Calculations on a neutral S_Se center in Pb₂SSe (P4/nmm) (32-atom cell, μ_i = μ_i(pure element)) with PBE yield a defect formation enthalpy ΔH_f of 0.0 eV.

Calculations on a neutral Pt_Al center (10-fold site) in Al₄CuPt (R-3m) (24-atom cell, μ_i = μ_i(pure element)) with optB88-vdW (remark: doubtful: it includes the strain energy of another functional's geometry) yield a defect formation enthalpy ΔH_f of -0.2 eV.

Calculations on a neutral V_Sr center in HfNi₂Sb₂Sr (R3m) (24-atom cell, μ_i = μ_i(pure element)) with PET-OMat-S (machine-learned potential) yield a defect formation enthalpy ΔH_f of 2.6 eV.

Calculations on a neutral Mg interstitial in wurtzite MgO (P63mc) (36-atom cell, Mg-rich) with PBEsol yield a defect formation enthalpy ΔH_f of 4.6 eV.

Calculations on a neutral S_Sn center in MoS₄Sn (P-6m2) ((0001) biaxial strain ε = +2.4%, 24-atom cell, relative to the pure elements) with LDA yield a defect formation enthalpy ΔH_f of 2.2 eV.

Calculations on a neutral V_In center (site 2 of 2) in AlIn₂N₇Sc₄ (R3m) (42-atom cell, μ_i = μ_i(pure element)) with SevenNet-l3i5 (machine-learned potential) yield a defect formation enthalpy ΔH_f of 2.3 eV.

With PBEsol, we obtain for a neutral F vacancy (site 1 of 5) in YLu2F9 (P-3m1) (36-atom cell, from the pure elements) a defect formation enthalpy ΔH_f of 6.4 eV.

With PET-OMat-S (machine-learned potential), we obtain for a neutral Hᵢ center in C14 Cr₂Ta (tantalum-rich, 36 atoms/cell) a defect formation enthalpy ΔH_f of 0.1 eV.